Computed values

Task: estimate the PBEsol+D3(BJ) result for a two-dimensional (2D) nanosheet of Bi6Te5SSe3 (remark: doubtful).
Answer: CBM depth below vacuum 4.8 eV